TiTaGaC in P-3m1, -1.5% biaxial strain in the (0001) plane by PBEsol -> N(E) within ~0.2 eV of EF 0.267 states/eV per atom, energy difference ΔE with respect to the unstrained lattice 7.384 meV/atom, average in-plane stress (tensile positive) -5.871 GPa
AlCuIr2 in Fm-3m by LDA -> ΔEf -0.33 eV per atom
Au4AgIn in C2/m, +0.8% uniaxial strain along [001] by HSE06 -> calculated bandgap 0.00 eV
TiVAlN in P-6m2, on the lattice of TiTaAlN by PBEsol -> N(E) within ~0.2 eV of EF 0.702 states/eV per atom